non-polar orthorhombic (Pbcn) HfO2 with Ce on 6.25% of the cation sites, clamped to the polar phase's (111) plane at +1% biaxial strain, in its own lowest orientation, one quasi-random Hf30Ce2O64 cell / DFT-PBEsol (remark: not checked against measurements) / min(apc, bpc, cpc) 5.021 angstrom / pseudocubic lattice parameter bpc, with apc ≤ bpc ≤ cpc 5.194 angstrom / length of the longest pseudocubic cell edge 5.493 angstrom
Gd-doped m-Hf0.25Zr0.75O2 (P21/c), 12.5 cat% Gd, with 3.12% compensating O vacancies, zero stress, one Zr21Hf7Gd4O62 special quasirandom structure (SQS) / DFT-PBEsol (remark: not checked against measurements) / min(apc, bpc, cpc) 5.173 angstrom / pseudocubic lattice parameter bpc, with apc ≤ bpc ≤ cpc 5.226 angstrom / length of the longest pseudocubic cell edge 5.323 angstrom
germanium-doped tetragonal-phase ZrO2 (P42/nmc), doping level 25% of cation sites, zero stress, one Zr24Ge8O64 special quasirandom structure (SQS) / DFT (LDA) (remark: not checked against measurements; the tetragonal cell is distorted, and is tetragonal only on average) / min(apc, bpc, cpc) 4.962 angstrom / pseudocubic lattice parameter bpc, with apc ≤ bpc ≤ cpc 5.000 angstrom / length of the longest pseudocubic cell edge 5.175 angstrom
tetragonal (P42/nmc) Hf0.5Zr0.5O2 with Se on 3.12% of the anion sites, zero stress, one Hf16Zr16O62Se2 special quasirandom structure (SQS) / DFT (LDA) (remark: not checked against measurements; the tetragonal cell is distorted, and is tetragonal only on average) / min(apc, bpc, cpc) 5.074 angstrom / pseudocubic lattice parameter bpc, with apc ≤ bpc ≤ cpc 5.097 angstrom / length of the longest pseudocubic cell edge 5.201 angstrom
antipolar orthorhombic (Pbca) ZrO2 doped with 6.25 cat.% Ti, in-plane cell vectors of the polar phase's (111) plane scaled by -3% biaxial strain, own orientation of lowest energy, one special quasi-random Zr30Ti2O64 cell / DFT-PBEsol (remark: not checked against measurements) / min(apc, bpc, cpc) 4.964 angstrom / pseudocubic lattice parameter bpc, with apc ≤ bpc ≤ cpc 5.000 angstrom / length of the longest pseudocubic cell edge 5.177 angstrom
cerium-doped tetragonal-phase Hf0.5Zr0.5O2 (P42/nmc), doping level 6.25% of cation sites, in-plane cell vectors of the polar phase's (111) plane scaled by +1% biaxial strain, own orientation of lowest energy, one special quasi-random Hf15Zr15Ce2O64 cell / r2SCAN+rVV10 (remark: not checked against measurements) / min(apc, bpc, cpc) 5.100 angstrom / pseudocubic lattice parameter bpc, with apc ≤ bpc ≤ cpc 5.105 angstrom / length of the longest pseudocubic cell edge 5.231 angstrom
germanium-doped tetragonal-phase Hf0.5Zr0.5O2 (P42/nmc), doping level 6.25% of cation sites, in-plane cell vectors of the polar phase's (111) plane scaled by -1% biaxial strain, own orientation of lowest energy, one special quasi-random Hf15Zr15Ge2O64 cell / DFT-PBEsol (remark: not checked against measurements; the tetragonal cell is distorted, and is tetragonal only on average) / min(apc, bpc, cpc) 5.060 angstrom / pseudocubic lattice parameter bpc, with apc ≤ bpc ≤ cpc 5.085 angstrom / length of the longest pseudocubic cell edge 5.211 angstrom
non-polar orthorhombic HfO2 (space group Pbcn) doped with 3.12 cat.% Te, zero stress, one Hf31TeO64 special quasirandom structure (SQS) / DFT-r2SCAN (remark: not checked against measurements) / min(apc, bpc, cpc) 4.916 angstrom / pseudocubic lattice parameter bpc, with apc ≤ bpc ≤ cpc 5.231 angstrom / length of the longest pseudocubic cell edge 5.740 angstrom